Compound	Space group	System	Theory	Remark	Result
hexagonal dinickel phosphide	-	-3.6% uniaxial strain parallel to [0001]	r2SCAN meta-GGA	doubtful	E_strained − E_unstrained 6.147 meV atom⁻¹
HfTiO4 (hafnium titanate)	C2/m, monoclinic	ε_biax = +1.5% in the (001) plane	SevenNet-l3i5 (machine-learned potential)	-	E_strained − E_unstrained 6.003 meV atom⁻¹; mean biaxial stress (tension positive) 4.672 GPa
W2MoN3	P3m1, trigonal	ε_biax = -1% in the (0001) plane	PET-MAD-S 1.6 (machine-learned potential)	-	E_strained − E_unstrained 1.514 meV atom⁻¹; mean biaxial stress (tension positive) -1.963 GPa
fluorite-type cobalt disilicide	Fm-3m, cubic	+1.5% (001) biaxial strain, out-of-plane dimension fixed	PET-OMAD-S (machine-learned potential)	-	E_strained − E_unstrained 7.701 meV atom⁻¹; mean biaxial stress (tension positive) 6.230 GPa
α-Si3N4	P31c	-2.4% biaxial strain in the (0001) plane	GFN1-xTB (tight binding)	-	E_strained − E_unstrained 14.58 meV atom⁻¹; mean biaxial stress (tension positive) -8.585 GPa
CsBa2AsCl2	P-6m2	+0.75% uniaxial strain along [11-20]	DFT (PBE)	-	E_strained − E_unstrained 0.165 meV atom⁻¹; uniaxial stress σ (positive in tension) 0.208 GPa
InGa2AlP4	P-4m2, tetragonal	uniaxially strained by +4.5% along [001], zero transverse strain	GFN1-xTB (tight binding)	-	E_strained − E_unstrained 14.39 meV atom⁻¹; uniaxial stress σ (positive in tension) 4.378 GPa
Ti2NbVN4	C2/m	-0.8% biaxial strain in the (100) plane	GFN1-xTB (tight binding)	-	E_strained − E_unstrained 1.298 meV atom⁻¹; mean biaxial stress (tension positive) -3.527 GPa
Hg4Se3S	P-43m	+1.2% biaxial strain in the (001) plane	Stillinger-Weber (force field)	-	E_strained − E_unstrained 1.588 meV atom⁻¹; mean biaxial stress (tension positive) 0.768 GPa
Bi3Se4	R-3m, rhombohedral	uniaxially strained by +1.6% along [1-100], zero transverse strain	DFT-LDA	doubtful	E_strained − E_unstrained 1.442 meV atom⁻¹
Ba2BiTaO6	I4/m	+1.2% uniaxial strain along [001]	DFT-LDA	-	E_strained − E_unstrained 1.595 meV atom⁻¹; uniaxial stress σ (positive in tension) 2.845 GPa
Ta2Ru2IrCo3	C2/m, monoclinic	+1.5% (001) biaxial strain, out-of-plane dimension fixed	PET-MAD-S 1.6 (machine-learned potential)	-	E_strained − E_unstrained 11.00 meV atom⁻¹; mean biaxial stress (tension positive) 8.466 GPa